Computed values

## Li8HfO6 (R-3), -1% biaxial strain in the (0001) plane
GLLB-SC results
remark: doubtful
mean electron effective mass: 0.69 m_e

## Mg₂Zn₃O₅ (R3m, #160), -0.75% (112̄0) biaxial strain
PBEsol results
mean electron effective mass: 0.22 m_e

## SiCO₄ (Cc, #9)
RPBE results
mean electron effective mass: 0.72 m_e

## In₂Ga₃AlN₆ (Cm, #8), +2.4% (100) biaxial strain
PBE results
mean electron effective mass: 0.11 m_e

## Pb3HgTe4 (R3m)
rev-vdW-DF2 results
mean electron effective mass: 0.10 m_e

## Al₂PAs (R3m, #160), 2 GPa
PBEsol results
mean electron effective mass: 0.31 m_e

## Tl₂ClI (Amm2, #38), uniaxially strained by -1.5% along [100]
GLLB-SC results
mean electron effective mass: 0.38 m_e

## InGaAlN₃ (P3m1, #156)
LDA results
mean electron effective mass: 0.13 m_e